Calculated properties

Formula & Symmetry & System & experiment & Theory & Result \\
\hline
Mg3Hf & Pm-3m & no spin & - & r²SCAN+rVV10 & calculated density 4.87 g/cm3; crystal binding energy relative to isolated atoms 2.87 eV/atom; Fermi-level density of states 0.798 per eV per atom \\
CoGaNbO6 & P2/c & - & - & r²SCAN+U & calculated density 5.50 g/cm3; energy above the convex hull of competing phases 85 meV/atom \\
In$_{2}$Ti$_{4}$N$_{5}$ & #166 & - & - & DFT-r2SCAN & calculated density 6.06 g/cm3; crystal binding energy relative to isolated atoms 5.72 eV/atom; Fermi-level density of states 0.286 per eV per atom \\
trigonal LaO$_6$SbSn & P312 & - & - & r²SCAN+rVV10 & calculated density 6.19 g/cm3; crystal binding energy relative to isolated atoms 5.48 eV/atom \\
Ni$_{2}$Pd$_{3}$Cu & #99 & - & - & DFT-r2SCAN & calculated density 10.66 g/cm3; energy above the convex hull of competing phases 23 meV/atom; crystal binding energy relative to isolated atoms 4.28 eV/atom; Fermi-level density of states 0.61 per eV per atom \\
CaB$_{2}$O$_{4}$ & #14 & - & CaB2O4 (calciborite, Pccn): density = 2.88 g/cm³ (directly measured, natural mineral) & DFT-r2SCAN & calculated density 3.33 g/cm3; energy above the convex hull of competing phases 28 meV/atom; crystal binding energy relative to isolated atoms 6.60 eV/atom \\
Bi$_{3}$S$_{5}$ & #12 & - & - & r²SCAN+rVV10 & calculated density 6.33 g/cm3; energy above the convex hull of competing phases 87 meV/atom; crystal binding energy relative to isolated atoms 3.22 eV/atom; Fermi-level density of states 0.04 per eV per atom \\
BaTaNS$_{2}$ & #99 & - & - & r²SCAN+rVV10 & calculated density 6.41 g/cm3; energy above the convex hull of competing phases 210 meV/atom; crystal binding energy relative to isolated atoms 5.86 eV/atom \\
TiGeMoO$_{6}$ & #31 & - & - & r²SCAN+U & calculated density 5.54 g/cm3; energy above the convex hull of competing phases 33 meV/atom \\
GaTiN & #156 & - & - & DFT-r2SCAN & calculated density 5.66 g/cm3; energy above the convex hull of competing phases 191 meV/atom; crystal binding energy relative to isolated atoms 5.21 eV/atom; Fermi-level density of states 0.46 per eV per atom \\
Fe$_{3}$Sn & #59 & - & - & DFT-r2SCAN & calculated density 8.39 g/cm3; energy above the convex hull of competing phases 115 meV/atom; crystal binding energy relative to isolated atoms 4.20 eV/atom; Fermi-level density of states 0.49 per eV per atom \\
Bi$_{2}$WTe$_{5}$ & #1 & - & - & r²SCAN+rVV10 & calculated density 8.04 g/cm3; energy above the convex hull of competing phases 38 meV/atom; crystal binding energy relative to isolated atoms 3.42 eV/atom; Fermi-level density of states 0.08 per eV per atom \\
Ba$_{2}$Bi$_{2}$OSe$_{4}$ & #123 & - & - & DFT-r2SCAN & calculated density 6.62 g/cm3; energy above the convex hull of competing phases 274 meV/atom; crystal binding energy relative to isolated atoms 3.64 eV/atom \\
PbMgO$_{3}$ & #161 & - & - & DFT-r2SCAN & calculated density 7.70 g/cm3; energy above the convex hull of competing phases -11 meV/atom; crystal binding energy relative to isolated atoms 4.40 eV/atom \\
YMgScZrO$_{6}$ & #146 & - & - & DFT-r2SCAN & calculated density 4.67 g/cm3; energy above the convex hull of competing phases 91 meV/atom; crystal binding energy relative to isolated atoms 6.84 eV/atom \\
LaRh & P63/mmc & - & - & DFT-r2SCAN & calculated density 7.81 g/cm3; crystal binding energy relative to isolated atoms 5.36 eV/atom; Fermi-level density of states 0.424 per eV per atom \\